vitreous Ta3N5, reaction Ta-N + HBr → Ta-Br + H-N of one molecule with one Ta-N bond, for one 2.04 Å bond chosen as representative, with 5 N around the Ta under attack and 4 Ta around the leaving N, at 97°, 98° and 140° to the bond by r2SCAN+rVV10 (remark: this method missed its lab check on reaction energies; a learned potential made the glass; other bonds change too; the search is unsure in glasses with a metal; the molecule splits at another bond first; the attacked bond doesn't fully break) -> reaction energy ΔE referenced to the isolated molecule and the bare glass, negative if favorable 2.41 eV
reaction (Cp)* → cyclo[CCHCHCHCH]* + H* on Sc/Si-terminated ScSi(010) (axes c < a < b) by r2SCAN+rVV10//rev-vdW-DF2 (remark: not checked against measurements) -> reaction energy with each species adsorbed separately 0.42 eV
vitreous Si4O5N2, reaction Si-O + H2 → Si-H + H-O of one molecule with one Si-O bond, single typical site: bond length 1.62 Å, Si under attack with 3 O and 1 N neighbors, departing O with 2 Si neighbors and a bond angle of 124° by r2SCAN+rVV10 (remark: this method missed its lab check on reaction energies; a learned potential made the glass; the attacked bond doesn't fully break) -> reaction energy ΔE referenced to the isolated molecule and the bare glass, negative if favorable 2.01 eV
elementary step SiCl2CH3* → CH3* + SiCl2* on Ti5Si3(0001) with mixed Si/Ti termination by r2SCAN+rVV10//rev-vdW-DF2 (remark: not checked against measurements; run without spin, with rev-vdW-DF2's change with spin added; the program warned about an electronic state) -> reaction energy with each species adsorbed separately -0.47 eV
the reaction H2* → 2 H* on Ru(0001) precovered with 2.9 PF3 per nm², 1.02 nm² cell by optB88-vdW//rev-vdW-DF2 (remark: not checked against measurements) -> reaction energy with each species adsorbed separately -0.59 eV
the reaction MoCl4* + SiH3* → MoCl3* + SiH3Cl* on Mo/Si-terminated tetragonal MoSi2(110) by optB88-vdW//rev-vdW-DF2 (remark: this method puts whole depositions too far uphill) -> reaction energy with each species adsorbed separately 0.48 eV
splitting of adsorbed H2 into 2 hydrogen adatoms on the (110) surface of molybdenum precovered with 2.3 ethylcyclopentadienyl ligands per square nanometer, A = 1.75 nm² by optB88-vdW//rev-vdW-DF2 (remark: not checked against measurements; an adsorbed state may be short-lived; it may split as it lands) -> reaction energy with each species adsorbed separately -1.23 eV
Al(CH3)2* + ZrI4* → Al(CH3)2I* + ZrI3* on the Al-terminated D023 ZrAl3(110) surface by RPBE//rev-vdW-DF2 (remark: this method puts whole depositions too far uphill) -> reaction energy with each species adsorbed separately 0.20 eV
the reaction Hf(N(CH3)2)4* + H* → Hf(N(CH3)2)3* + HN(CH3)2* on Hf/N-terminated HfN(100) by r2SCAN+rVV10//rev-vdW-DF2 (remark: this method puts whole depositions too far uphill) -> reaction energy with each species adsorbed separately 0.42 eV
adsorbate-free Pt(111), reaction GeH4 → GeH3* + H* (dissociative adsorption), surface supercell of 1.07 nm² by rev-vdW-DF2//r2SCAN+rVV10 (remark: not checked against measurements; its electronic state is in doubt; other bonds change too) -> energy change on going from the separated reactants to the product -2.41 eV
dissociation of adsorbed SiBr2CH3 into adsorbed SiBrCH3 and Br on Si/Ti-terminated C54 TiSi2(131) (a < b < c setting) by rev-vdW-DF2 (remark: not checked against measurements) -> reaction energy with each species adsorbed separately -0.33 eV
hydrogenated amorphous Si network (H12Si108) in which 10% of the atoms are H, reaction Si-H + H2S → Si-SH + H2 of one molecule with one Si-H bond, minimum encountered when sampling such bonds by r2SCAN on r2SCAN+rVV10 geometries (remark: the same calculation in r2SCAN+rVV10 missed its lab check on reaction energies; a learned potential made the glass; some cells of the glass have a lower form) -> energy of reaction (referenced to the free gas and pristine glass, with the byproduct desorbed to the gas phase, negative when favorable) -0.43 eV
reaction Al(C2H5)(acac)* → Al(acac)* + C2H5* on Al/Ru-terminated RuAl(110), acac: acetylacetonate by RPBE//rev-vdW-DF2 (remark: this method puts whole depositions too far uphill) -> reaction energy with each species adsorbed separately -0.58 eV
a-SiO_x with x = 1.5 (simulation cell: Si44O66), reaction Si-O + H2 → Si-H + H-O of one molecule with one Si-O bond, one reaction site chosen for its low-lying saddle point, scissile bond 1.66 Å, target Si with a first shell of 3 O and 1 Si, leaving O shared by 2 Si at an angle of 121° by r2SCAN+rVV10 (remark: this method missed its lab check on reaction energies; the glass is a bond-switching model) -> reaction energy ΔE referenced to the isolated molecule and the bare glass, negative if favorable 1.21 eV
β-Si3N4(0001) with 6.0 OH and 6.0 NH per nm², reaction O-H* + Si2Cl6 → O-Si(SiCl3)Cl2* + HCl (first ligand exchange; SiCl3 = trichlorosilyl), 1.50 nm² cell by HSE06-D3(BJ)//r2SCAN+rVV10 (remark: not checked against measurements) -> energy of reaction ΔEr (reactants and products both separated) -0.62 eV
hydrogenated amorphous silicon carbide (SiC:H) with 42% H (modelled as Si40C44H60), reaction Si-C + HBr → Si-Br + H-C of one molecule with one Si-C bond, mean over 3 typical bonds by PBE0-D3(BJ) on r2SCAN+rVV10 geometries (remark: the same calculation in r2SCAN+rVV10 missed its lab check on reaction energies; the glass is a bond-switching model; many such bonds gave no path) -> reaction energy ΔE referenced to the isolated molecule and the bare glass, negative if favorable 1.06 eV
reaction Al(C2H5)(Cp)* → Al(C2H5)* + (Cp)* on Al-terminated NiAl(100) by RPBE//rev-vdW-DF2 (remark: this method puts whole depositions too far uphill; an adsorbate's ring lies on the surface, and has nearly left its metal) -> reaction energy with each species adsorbed separately -1.35 eV
the reaction Si3H8* → SiH3SiHSiH3* + H* on Co/Si-terminated CoSi(100) precovered with 4.3 PF3 per nm², 1.17 nm² cell by optB88-vdW//rev-vdW-DF2 (remark: not checked against measurements; an adsorbate has partly split) -> reaction energy with each species adsorbed separately 0.39 eV
dissociation of adsorbed CH3CH into CH2CH* and H* on Al-terminated Ni2Al3(10-11) by r2SCAN+rVV10//rev-vdW-DF2 (remark: not checked against measurements) -> reaction energy with each species adsorbed separately 0.04 eV
elementary step SiF3N(CH3)2* → N(CH3)2* + SiF3* on CoSi2(110) with mixed Co/Si termination by RPBE//rev-vdW-DF2 (remark: not checked against measurements) -> reaction energy with each species adsorbed separately -0.58 eV
vitreous Ga2O3, reaction Ga-O + HCl → Ga-Cl + H-O of one molecule with one Ga-O bond, attack at Ga 4-fold coordinated by O, leaving O 2-fold coordinated by Ga with a 103° bond angle, one 1.79 Å bond chosen for low TS and product energies by rev-vdW-DF2 on r2SCAN+rVV10 geometries (remark: the same calculation in r2SCAN+rVV10 missed its lab check on reaction energies; a learned potential made the glass; other bonds change too; the search is unsure in glasses with a metal; the molecule falls apart with no barrier; the attacked bond doesn't fully break) -> reaction energy ΔE referenced to the isolated molecule and the bare glass, negative if favorable -1.36 eV
bare (111)-oriented bixbyite Y2O3 surface, etch step *OH + *OH → *O + H2O(g) (H2O forming from OH and a neighbouring OH; once the site has reacted with 2 HCl), in-plane cell area of 1.94 nm² by RPBE//r2SCAN+rVV10 (remark: not checked against measurements; the initial surface may have a lower form) -> energy change on reaction to the separated products 2.71 eV, reaction energy with the products still on the surface, before desorption 1.90 eV
ZrF4 (β polymorph), (100) surface, ligand transfer F* + SiFCl3 → Cl* + SiF2Cl2, which hands Cl to a top Zr atom (originally bonded to 6 F), cell area 1.54 nm² by RPBE//r2SCAN+rVV10 (remark: not checked against measurements; the product has a lower form) -> reaction energy at infinite separation of both reactants and products 0.31 eV, desorption energy (E_des) of the gas-phase product -0.35 eV
dissociation of adsorbed H2O2 into 2 adsorbed OH on Rh(111) with 3.0 preadsorbed PF3 per nm², A = 1.01 nm² by optB88-vdW//rev-vdW-DF2 (remark: not checked against measurements) -> reaction energy with each species adsorbed separately -2.80 eV
the reaction SiBrI* → SiI* + Br* on Si-terminated HfSi(210) (axes b < c < a) by r2SCAN+rVV10//rev-vdW-DF2 (remark: not checked against measurements) -> reaction energy with each species adsorbed separately -0.22 eV
formation of 2 O* from surface-bound O2 on the (211) facet of Ir with CH2CHCH2 already adsorbed at an areal density of 1.8 nm⁻², A = 1.09 nm² by rev-vdW-DF2 (remark: not checked against measurements) -> reaction energy with each species adsorbed separately -2.45 eV
otherwise clean Si(001)-2×1, strained by +3.0% in its plane, reaction SiH3* → SiH2* + H* (decomposition of an adsorbed fragment; the group's H moves to a surface Si atom that is two bonds from its site) at the two atoms of one dimer (Si-SiH3 and Si-H), 2.51 nm² cell by rev-vdW-DF2//r2SCAN+rVV10 (remark: not checked against measurements; a bare dimer is flat rather than buckled in some state; its electronic state is in doubt; on this stretched face a flat dimer may be lower) -> reaction energy (ΔE_rxn) 0.72 eV
adsorbate-free Al(111), reaction C5H5* + H* → CpH (ligand's removal by adsorbed hydrogen; following CpH → C5H5* + H*), surface supercell of 1.10 nm² by r2SCAN+rVV10 (remark: not checked against measurements) -> reaction energy including product desorption 0.40 eV, reaction energy ΔE before by-product desorption, products adsorbed -0.31 eV, E_des of the gaseous product 0.71 eV
amorphous SiO2 with 4.1 OH groups per square nanometer, reaction O-H* + O-SbCl2* → (O)2SbCl* + HCl (later ligand exchange; following O-H* + SbCl3 → O-SbCl2* + HCl; the grafted Sb is bonded to one O of the surface), surface supercell of 1.45 nm² by RPBE//r2SCAN+rVV10 (remark: not checked against measurements; one patch of a glass that a learned potential made) -> reaction energy including product desorption 0.59 eV, reaction energy ΔE before by-product desorption, products adsorbed 0.47 eV, E_des of the gaseous product 0.12 eV
cyclo[CH2CH2CH2CHCH](ads) → cyclo[CH2CH2CHCHCH](ads) + H(ads) on Al/Cu-terminated CuAl(001) (η2 phase, axes b < c < a) by r2SCAN+rVV10//rev-vdW-DF2 (remark: not checked against measurements) -> reaction energy with each species adsorbed separately 0.38 eV
vitreous Nb2O5, reaction Nb-O + H2S → Nb-SH + H-O of one molecule with one Nb-O bond, one typical bond, r = 1.94 Å, θ(Nb–O–Nb) = 166°, nearest neighbors of attacked Nb: 7 O, of leaving O: 2 Nb by rev-vdW-DF2 on r2SCAN+rVV10 geometries (remark: the same calculation in r2SCAN+rVV10 missed its lab check on reaction energies; a learned potential made the glass; other bonds change too; the search is unsure in glasses with a metal; the attacked bond doesn't fully break) -> reaction energy ΔE referenced to the isolated molecule and the bare glass, negative if favorable 0.28 eV
the reaction Co(acac)3* + H* → Co(acac)2* + Hacac* on Al/Co-terminated CoAl(110), Hacac: acetylacetone (enol), acac: acetylacetonate by optB88-vdW//rev-vdW-DF2 (remark: this method puts whole depositions too far uphill; the program warned about an electronic state) -> reaction energy with each species adsorbed separately -0.80 eV